crystal & symmetry & case & method & result \\
\hline
Au2In3Sb & No. 160 & -2.25% (0001) biaxial strain, out-of-plane dimension fixed & SCAN & computed E_gap 0.0 eV \\
MoReSn2S8 & Pmm2 & -0.5% uniaxial strain along [001] & rev-vdW-DF2 & volume 21 Å³ per atom \\
WOSe & No. 187 & ε_[0001] = -1.5%, uniaxial & LDA (VWN) & computed E_gap 0.0 eV \\
TlAlSSe & R3m & +0.75% biaxial strain in the (0001) plane & DFT-PBEsol & volume 22 Å³ per atom \\
TaNbO5 & No. 107 & - & PBEsol+U & computed E_gap 1.1 eV \\
NaMgAs & No. 129 & -1.5% [100] uniaxial strain, lateral dimensions fixed & DFT-r2SCAN & computed minimum vertical band gap 1.693 eV \\
MnCoPd3Pt3 & Pmm2 & - & DFT-PBEsol & DOS within ~0.2 eV of E_F 1.247 states/eV per atom; spin polarization P close to the Fermi level -39.11 %; maximum site-projected spin moment 3.858 Bohr magnetons \\
V3AlC2 & P63/mmc & - & optB88-vdW & computed E_gap 0.0 eV \\